PET-MAD-S 1.6 (machine-learned potential) predicts that ordered CdSn₀.₅Ge₀.₅As₂ in I4̄2m has a compression modulus of 57 GPa.
DFT-PBEsol gives ordered CdBr₂.₅Cl₀.₅ in C2 a compression modulus of 3 GPa.
MACE-MPA-0 (machine-learned potential) predicts that Sc₃PtO in Pm3̄m has a compression modulus of 114 GPa.
DFT-PBEsol predicts that Ga2AlPN2 in P3m1 has a compression modulus of 129 GPa.
MACE-MPA-0 (machine-learned potential) predicts that TiV₅Sb₂ in P4̄m2 has a compression modulus of 153 GPa.
MACE-MPA-0 (machine-learned potential) gives MgRuSn₂O₆ in C2/m a compression modulus of 108 GPa.
DFT-r2SCAN gives Ag5BiF8 in C2/m a compression modulus of 40 GPa.
PET-MAD-S 1.6 (machine-learned potential) predicts that Na2HgSnCl6 in R3 has a compression modulus of 27 GPa.
MACE-MPA-0+D3(BJ) (machine-learned potential) predicts that LaGa2Cu3O6 in C2/m has a compression modulus of 122 GPa.
PET-OMat-S (machine-learned potential) gives Ta₃W₂V in P4/mmm a compression modulus of 213 GPa.
PET-OMat-S (machine-learned potential) gives NbPd5Zn in P4/mmm a compression modulus of 144 GPa.
DFT-PBEsol predicts that ScHgZnAl in F4̄3m has a compression modulus of 87 GPa.
DFT-PBEsol gives BeZnGe₂As₄ in I4̄ a compression modulus of 72 GPa.
PET-OMat-S (machine-learned potential) gives ordered Ta₁.₂₅Nb₀.₇₅Pt in I4mm a compression modulus of 201 GPa.
DFT-PBEsol gives TaCo₂Al in P4/mmm a compression modulus of 217 GPa.
DFT-PBEsol predicts that W3MoC2Si2 in P3m1 has a compression modulus of 257 GPa.
PET-OMat-S (machine-learned potential) predicts that Hf₂VCN₂ in Cm has a compression modulus of 235 GPa.
PET-OMat-S (machine-learned potential) gives ordered Sc₀.₄Al₀.₆N in Imm2 a compression modulus of 160 GPa.
SevenNet-0 (machine-learned potential) gives SrTiGe in P4/nmm (remark: doubtful: it relaxed to a cell whose proportions differ from the given one's by over 8%) a compression modulus of 21 GPa.
DFT (LDA) gives Pb2P2Te5 in P-3m1 a compression modulus of 52 GPa.
PET-OMAD-S (machine-learned potential) predicts that Sc2InY2N5 in I4mm has a compression modulus of 170 GPa.
DFT-PBEsol gives Zr₄CN₃ in I4/mmm a compression modulus of 261 GPa.
DFT-PBEsol gives BeZn₃SeTe₃ in Pmm2 a compression modulus of 55 GPa.
DFT-PBEsol gives V₃Zn in P4/mmm a compression modulus of 172 GPa.